First-principles data

[r2SCAN+U] TlLa2FeO6 in P21/c: lanthanum electric field gradient (V_zz) = -13.1 ×10²¹ V/m², EFG asymmetry parameter η at the La site = 0.25, unsigned quadrupole coupling constant (QCC) of La = 65.3 MHz, La NQR frequency ν_NQR (highest line) = 13.9 MHz, iron electric field gradient (V_zz) = -1.38 ×10²¹ V/m², EFG asymmetry parameter η at the Fe site = 0.99
[r2SCAN+U+rVV10] Li2Mn(SO4)2·2H2O in P21/c: lithium electric field gradient (V_zz) = 0.075 ×10²¹ V/m², EFG asymmetry parameter η at the Li site = 0.37, unsigned quadrupole coupling constant (QCC) of Li = 0.072 MHz, Li NQR frequency ν_NQR (highest line) = 0.037 MHz, manganese electric field gradient (V_zz) = 1.88 ×10²¹ V/m², EFG asymmetry parameter η at the Mn site = 0.94
[r2SCAN+rVV10] In₂K₃RbBr₆ in C2/m, No. 12: rubidium electric field gradient (V_zz) = -0.66 ×10²¹ V/m², EFG asymmetry parameter η at the Rb site = 0.72, unsigned quadrupole coupling constant (QCC) of Rb = 2.12 MHz, Rb NQR frequency ν_NQR (highest line) = 1.15 MHz, indium electric field gradient (V_zz) = -0.43 ×10²¹ V/m², EFG asymmetry parameter η at the In site = 0.06
[r²SCAN] Pt₆YSb in P4/mmm, No. 123: yttrium electric field gradient (V_zz) = 0.98 ×10²¹ V/m², EFG asymmetry parameter η at the Y site = 0.00, antimony electric field gradient (V_zz) = 0.30 ×10²¹ V/m², EFG asymmetry parameter η at the Sb site = 0.00, unsigned quadrupole coupling constant (QCC) of Sb = 3.90 MHz, Sb NQR frequency ν_NQR (highest line) = 1.17 MHz